{"compound": "PtSnSe", "space_group": "Pca21", "system": "(100) surface, 6.3 Å film", "method": "HSEsol+SOC", "ionization potential [eV]": 4.74}
{"compound": "Ge2SeTe", "space_group": "Pmc21", "system": "sheet, 1 layer", "method": "r2SCAN+rVV10", "remark": "doubtful", "ionization potential [eV]": 4.44}
{"compound": "LiLuSTe", "space_group": "P3m1, trigonal", "system": "(11-20) facet, t_film = 8.2 Å", "method": "DFT (PBEsol)", "ionization potential [eV]": 5.33}
{"compound": "GeSi2O6", "space_group": "C2/c, monoclinic", "system": "(001) facet, t_film = 9.0 Å", "method": "HSE06 hybrid DFT", "ionization potential [eV]": 9.40}